Calculated properties

Formula	Functional	Remark	Segregation energy relative to the same defect in bulk TaN (negative = favourable) [eV]
diffusion of the O interstitial or interstitialcy along the (10-12) twin boundary in WC-type TaN	DFT (PBEsol)	not checked against measurements	-3.38